DFT results

HSEsol gives a (001) thin film of Ca$_3$Mg$_2$In$_2$ (~10 Å thick, indexed on the ordered crystal's axes, outermost Ca replaced by Sr) a work function of 2.3 eV.

DFT (r2SCAN) predicts that HfTi$_2$C$_2$N (110) (space group I4mm, tetragonal) (film 6.6 angstroms in thickness) has a work function of 3.5 eV.

hybrid DFT (HSE06) gives Hf$_3$Au$_5$ (110) (space group P4/mmm, tetragonal) (film 9.9 angstroms in thickness) a work function of 4.5 eV.

DFT (r2SCAN) predicts that Pu (110) (space group Fddd, orthorhombic) (film 10.3 angstroms in thickness) has a work function of 3.4 eV.

r2SCAN+D4 gives Sr$_5$Ca$_2$ (001) (space group C2/m, monoclinic) (film 9.1 angstroms in thickness) a work function of 2.5 eV.

HSE12 gives La$_2$Y$_3$ (11-20) (space group R-3m, rhombohedral) (film 3.6 angstroms in thickness) (remark: doubtful: the cells may differ in a second way, such as a distortion that only some of them made, so their differences needn't come from the stated change) a work function of 2.7 eV.

hybrid DFT (HSE06) predicts that a (10-11) film of Ba2Sr7 (about 10 Å thick ({811} on the underlying cubic axes), with Eu for the outermost Sr) (remark: doubtful: this k-mesh is coarse for a metal) has a work function of 2.5 eV.

vdW-DF3-opt2 gives Ba$_3$MgGe$_2$ (010) (space group Ibam, orthorhombic) (film 23.0 angstroms in thickness) a work function of 2.4 eV.

DFT (r2SCAN) gives the (110) surface of MoRu3Si2 (space group P4/mmm) (8.1 Å film) a work function of 4.7 eV.

DFT (r2SCAN) predicts that the (100) surface of Ti2NbVO8 (space group Imm2) (9.8 Å film) has a work function of 4.9 eV.

DFT-PBEsol gives Fe$_8$Al$_3$ (10-11) (space group R-3m, rhombohedral) (film 3.4 angstroms in thickness) a work function of 4.1 eV.

DFT (r2SCAN) gives the (100) surface of MgLaPt (space group P4/nmm) (6.3 Å film) a work function of 3.2 eV.

r2SCAN+rVV10 gives CaNi$_2$Cu$_4$ (101) (space group I4/mmm, tetragonal) (film 11.3 angstroms in thickness) a work function of 4.6 eV.

hybrid DFT (HSE06) gives MnFeSn$_4$ (100) (space group I422, tetragonal) (film 6.5 angstroms in thickness) (remark: doubtful) a work function of 4.2 eV.

HSE12s gives the (001) surface of Ta3Mo (space group P4/nmm) (13.0 Å film) a work function of 3.9 eV.

HSEsol gives Sc$_2$BiO (100) (space group P4/nmm, tetragonal) (film 10.5 angstroms in thickness) a work function of 3.2 eV.

r2SCAN+SOC gives sulfur replacing tellurium (site 2 of 3) in a sheet of Ta$_2$Te$_3$ (1 out of 18) (remark: doubtful) a work function of 4.8 eV.

hybrid DFT (HSE06) predicts that a (010) film of Ba3SnCl2 (about 10 Å thick (on the ordered crystal's own axes), with Pb for the outermost Ba) (remark: doubtful: this k-mesh is coarse for a metal) has a work function of 4.2 eV.

DFT (r2SCAN) gives Ti$_2$NbPt$_3$ (001) (space group Imma, orthorhombic) (film 17.7 angstroms in thickness) a work function of 4.3 eV.

DFT-PBEsol gives La$_2$Pd$_4$InAl (10-10) (space group P-3m1, trigonal) (film 3.9 angstroms in thickness) (remark: doubtful) a work function of 3.2 eV.

DFT (r2SCAN) predicts that Cu$_6$Zn$_5$Ge (001) (space group P2/m, monoclinic) (film 12.7 angstroms in thickness) has a work function of 4.7 eV.

WC predicts that the (100) surface of La2NTe (space group P4/nmm) (9.4 Å film) has a work function of 1.8 eV.

DFT (r2SCAN) gives Sc$_5$RhAu$_4$ (110) (space group P4/mmm, tetragonal) (film 9.4 angstroms in thickness) a work function of 3.7 eV.

TM predicts that the (110) surface of Zr2TiAl (space group Fm-3m) (4.8 Å film) (remark: doubtful) has a work function of 3.7 eV.